Calculated properties

| compound | space group | functional | surface energy [J/m2] |
|---|---|---|---|
| (221) Co$_{2}$MnSi surface | Cmcm | r2SCAN | 2.36 |